r2SCAN+rVV10 run on BaNiO2 (Cmcm) finished: rigidity modulus = 46 GPa, elastic modulus (E) = 119 GPa
r2SCAN+D4 run on 2H-WS2 (P63/mmc), (0001) surface finished: surface energy γ = 0.2 J m⁻²